When the reaction Sn* + 4 F* + 3 SiBr4(g) → Sn vacancy + SnFBr3(g) + 3 SiFBr3(g) at a top Sn atom (originally bonded to 6 F) on SnF4(001) (1.65 nm² cell) is calculated with r2SCAN+rVV10 (remark: this method missed its lab check on which materials etch), the overall ΔE per removed atom is 1.24 eV.
When the reaction Mg* + 2 F* + en(g) → Mg vacancy + MgF2(en)(g) (en = ethylenediamine) at a top Mg atom (originally bonded to 5 F) on (110) MgF2 (1.58 nm² cell) is calculated with RPBE//r2SCAN+rVV10 (remark: not checked against measurements), the overall ΔE per removed atom is 2.71 eV.
When the reaction Zr* + 4 F* + 4 Si(CH3)3(OCH3)(g) → Zr vacancy + Zr(OCH3)4(g) + 4 SiF(CH3)3(g) at a top Zr atom (originally bonded to 6 F) on β-phase ZrF4(-111) (1.80 nm² cell) is calculated with RPBE//r2SCAN+rVV10 (remark: r2SCAN+rVV10 missed its lab check on which materials etch), the overall ΔE per removed atom is 0.19 eV.
We ran ωB97M-V//r2SCAN+rVV10 on the reaction Hf* + 4 F* + 2 SiCl4(g) → Hf vacancy + HfF2Cl2(g) + 2 SiFCl3(g) at a top Hf atom (originally bonded to 6 F; already out on the surface, 6.3 Å from its lattice site) on fluorinated (-111)-oriented slab of monoclinic HfO2 with 18.3 × 10¹⁴ fluorine atoms per cm² (in a rebuilt form of the surface, 1.31 nm² cell) (remark: r2SCAN+rVV10 missed its lab check on which materials etch; the surface has many rebuilt forms, and lower ones may exist; the surface is metastable, as it has a lower form) and found that its overall ΔE per removed atom is 1.91 eV.
When the reaction Cu* + Cl* + 2 N2H4(g) → Cu vacancy + CuCl(N2H4)2(g) at a top Cu atom (originally bonded to 3 Cl) on (110) CuCl (1.60 nm² cell) is calculated with r2SCAN+rVV10 (remark: not checked against measurements; the whole slab distorted, so it may not be the real surface), the overall ΔE per removed atom is 0.31 eV.
We ran HSE06-D3(BJ)//r2SCAN+rVV10 on the reaction Zr* + 4 F* + 2 H2O(g) → ZrF2(OH)2(g) + 2 HF(g) at the added Zr atom (originally bonded to 6 F) on (100) surface of β-ZrF4 with one ZrF4 unit added (1.54 nm² cell) (remark: r2SCAN+rVV10 missed its lab check on which materials etch) and found that its overall ΔE per removed atom is 2.64 eV.
We ran rev-vdW-DF2//r2SCAN+rVV10 on the etch reaction ZnCl2(s) + SMe2(g) → ZnCl2(SMe2)(g) of bulk ZnCl2 (Pna21) (remark: only r2SCAN+rVV10 has a lab check's verdict) and found that its overall ΔE per removed atom is 0.58 eV.
When the etch reaction BaF2(s) + 2 HCl(g) → BaCl2(g) + 2 HF(g) of BaF2(s) (Fm-3m) is calculated with HSE06-D3(BJ)//r2SCAN+rVV10 (remark: only r2SCAN+rVV10 has a lab check's verdict), the overall ΔE per removed atom is 3.41 eV.
When the reaction Al* + 3 F* + CO(g) → Al vacancy + AlF3(CO)(g) at a top Al atom (originally bonded to 5 F) on amorphous AlF3 (1.39 nm² cell) is calculated with r2SCAN+rVV10 (remark: not checked against measurements; one site of one small amorphous model), the overall ΔE per removed atom is 3.65 eV.
We ran RPBE//r2SCAN+rVV10 on the reaction Sr* + 2 F* + 2 SiI4(g) → Sr vacancy + SrI2(g) + 2 SiFI3(g) at a top Sr atom (originally bonded to 7 F) on (111) SrF2 (1.29 nm² cell) (remark: r2SCAN+rVV10 missed its lab check on which materials etch) and found that its overall ΔE per removed atom is 3.48 eV.
When the reaction Sn* + 4 F* + 3 iPrOH(g) → Sn vacancy + SnF(OiPr)3(g) + 3 HF(g) at a top Sn atom (originally bonded to 5 O and 1 F) on fluorinated rutile SnO2 (110) facet with 9.3 × 10¹⁴ F atoms/cm² (1.29 nm² cell) is calculated with ωB97M-V//r2SCAN+rVV10 (remark: r2SCAN+rVV10 missed its lab check on which materials etch; sensitive to the slab's thickness), the overall ΔE per removed atom is 6.57 eV.
When the etch reaction PdCl2(s) + 2 CH3OH(g) → Pd(OCH3)2(g) + 2 HCl(g) of PdCl2(s) (Pnnm) is calculated with RPBE//r2SCAN+rVV10 (remark: only r2SCAN+rVV10 has a lab check's verdict), the overall ΔE per removed atom is 2.65 eV.